{"compound": "Sn2AuSiAs3", "space_group": "No. 8", "method": "r2SCAN+rVV10", "net magnetic moment [μB/atom]": 0.00}
{"compound": "Zn3Hf", "space_group": "No. 74", "method": "DFT-r2SCAN", "computed band gap [eV]": 0.00}
{"compound": "NiCu3O6", "space_group": "No. 148", "method": "r2SCAN+U", "density [g/cm³]": 6.15, "energy above competing phases [meV/atom]": 62, "states at Fermi level [per eV per atom]": 0.17}
{"compound": "AlBe2Co2", "space_group": "No. 123", "method": "DFT-r2SCAN", "net magnetic moment [μB/atom]": 0.00}
{"compound": "RhInF6", "space_group": "No. 148", "method": "the RPA on formation and cohesion (on r2SCAN's orbitals)", "remark": "from fcc In", "formation energy by the RPA [eV per atom]": -2.14}
{"compound": "TiGa2ZnO6", "space_group": "No. 14", "method": "DFT-r2SCAN", "net magnetic moment [μB/atom]": 0.00}
{"compound": "YMnO5B", "space_group": "No. 12", "method": "r2SCAN+U", "computed band gap [eV]": 2.56}
{"compound": "Ge2VN4", "space_group": "No. 194", "method": "DFT-r2SCAN", "shear modulus [GPa]": 65, "Young's modulus [GPa]": 160}